* SnPdBa in P2₁/c: r²SCAN ΔE_f -0.8 eV atom⁻¹